Simulation summary

Task: estimate the LAK on r2SCAN geometries result for a Ga atom (bonded to 5 O at 1.87 to 1.99 Å) in amorphous InGaZnO₄ (pristine, quenched model 2) (remark: such values missed their lab check; a learned potential made the glass).
Answer: ⁷¹Ga quadrupolar coupling constant C_Q 10.4 MHz